First-principles data

LaNaOSe (P4/nmm) by r2SCAN+D3(BJ)-ATM (remark: without LO-TO splitting) → highest-frequency Γ mode without LO–TO splitting 462 cm^-1
Cd3Zn3SeTe5 (P3m1), +3% uniaxial strain along [0001], other dimensions held by r2SCANh → calculated lowest direct band-gap energy E_dir 1.137 eV
MnCoPtNi (Pmmm), (001)-plane biaxial strain: -0.75% by DFT (PBEsol) → magnetic moment per atom 1.07 Bohr magnetons per atom
GaAl4PAs4 (Imm2), under an applied pressure of 6 GPa by r2SCAN meta-GGA (remark: without LO-TO splitting) → highest-frequency Γ mode without LO–TO splitting 469 cm^-1
Y3SbTe2 (Immm) by r2SCAN meta-GGA → cell volume per atom 29.6 Å^3/atom
SrPd2In (P63/mmc) by DFT (PBEsol) → formation energy from the elements -0.62 eV per atom
Au3Cu (I4/mmm), +1.2% biaxial strain in the (100) plane by r2SCAN meta-GGA → lowest optical phonon frequency at Γ (imaginary shown as negative) 70.45 cm^-1
BaPdO3 (P63mc) by DFT (PBEsol) → average electron effective mass 1.49 m0
KLuSe2 (P-3m1) by HSE06 hybrid DFT → calculated energy band gap 2.92 eV
ordered MnS0.8Se0.2 (Cm) by r2SCAN meta-GGA (remark: not the ground state) → volumetric mass density 3.456 g/cm^3, average nearest-neighbor distance 2.455 Å, length of lattice vector a 13.37 Å, length of lattice vector b 4.032 Å, c-axis lattice parameter 9.877 Å, conventional unit-cell parameter β 119.6 deg
InBSb2 (P-4m2), uniaxial [100] strain of +2%, laterally clamped by vdW-DF-cx → electronic DOS in a window of about ±0.2 eV centered on the Fermi energy 0.115 states/eV per atom, strain energy E_s 2.845 meV/atom, applied uniaxial stress (σ > 0 for tension) 1.688 GPa
TiRuNiAl (F-43m), lattice fixed to that of HfRuNiAl by HSE06 hybrid DFT → calculated energy band gap 0.00 eV
Ag2CuSbTe4 (I-42m), under uniaxial strain of -1% in the [100] direction by r2SCAN+rVV10 → electronic DOS in a window of about ±0.2 eV centered on the Fermi energy 0.343 states/eV per atom, strain energy E_s 0.219 meV/atom, applied uniaxial stress (σ > 0 for tension) -0.224 GPa
Mg2Cu6C (Fm-3m) by rev-vdW-DF2 → formation energy from the elements 0.19 eV per atom
Ag2ScGaSSe3 (P1) by PBE0 → calculated lowest direct band-gap energy E_dir 3.290 eV
Zr2InC (Cm) by optB86b-vdW → electronic DOS in a window of about ±0.4 eV centered on the Fermi energy 0.419 states/eV per atom
Mg2Sc2Au2AgZn (P-4m2) by r2SCAN meta-GGA → ρ(300 K) 19.7 uOhm cm
ZnAsP (I212121) by MACE-MPA-0 (machine-learned potential) → cell volume per atom 21.0 Å^3/atom
SrSnS2 (P21/m) by DFT (PBEsol) → average electron effective mass 0.24 m0
Pt3SSe2Te3 (P3m1), under uniaxial strain of +3% in the [1-100] direction by r2SCAN+D3(BJ) → strain energy E_s 7.051 meV/atom, applied uniaxial stress (σ > 0 for tension) 3.426 GPa
HfV3Ga2C2 (P3m1) by DFT (PBEsol) → cell volume per atom 12.6 Å^3/atom
In6AlAs6P (R3m) by PET-MAD-S 1.6 (machine-learned potential) → elastic stiffness constant C44 23.13 GPa, Poisson's ratio (Voigt–Reuss–Hill average) 0.302, Vickers hardness (empirical model) 4.056 GPa, aggregate compressional wave velocity V_P 4.261 km s⁻¹, speed of sound (shear waves, polycrystal) 2.268 km s⁻¹, Debye temperature (elastic) 250.9 K
Ti2GaN (R-3m) by DFT (PBEsol) → electronic DOS in a window of about ±0.2 eV centered on the Fermi energy 0.419 states/eV per atom, average band velocity magnitude at E_F 3.351 10⁵ m/s
GdMoN3 (Cmcm) by DFT (PBEsol) → bulk modulus B_0 148 GPa